DFT results

At the HSE06 on r2SCAN geometries level, a Zn atom (bonded to 4 O; 3.23 Å from the defect) at interstitial H (charge -1; as H on metal; nearest metals Zn at 1.6 Å, In at 2.1 Å, Zn at 2.6 Å, Zn at 3.2 Å and Zn at 3.2 Å) in amorphous In-Zn mixed oxide with a molar In-to-Zn ratio of 1:5 (remark: such values missed their lab check; a learned potential made the glass; usually not the lowest form at this charge) shows a ⁶⁷Zn quadrupolar coupling constant C_Q of 22.0 MHz.